First-principles data

ordered Mo2As2.5P0.5 (Cm, #8)
functional: DFT (LDA)
remark: doubtful: it includes the strain energy of another functional's geometry
ΔH_mix relative to Mo2P3 (C2/m) and Mo2As3 (C2/m): -6.236 meV atom⁻¹